- Cs2Al2O3(O2) [C2/m]: an optimally tuned hybrid (PBE-based) tuned share of exact exchange at short range 38.6 %, spread of the Wannier function that it's tuned on 2.03 Å²